Calculated properties

Task: estimate the PBEsol result for the (10-11) surface of potassium niobium oxide KNbO3 (space group R-3, rhombohedral) (9.1 Å film).
Answer: electron affinity 1.84 eV

Task: estimate the LDA result for a two-dimensional structure of GeSnTe3 (space group P-31m, trigonal) (2 layers).
Answer: work function 4.96 eV

Task: estimate the LDA result for a two-dimensional structure of I2O2Sr2Zn (space group I4/mmm, tetragonal) (3 layers).
Answer: ionization energy 5.52 eV

Task: estimate the SevenNet-0 (machine-learned potential) result for Ag substituting for Pd (site 3 of 4) in TiPd9Al2 (space group P4/mmm) (1 in 36).
Answer: substitution energy 0.61 eV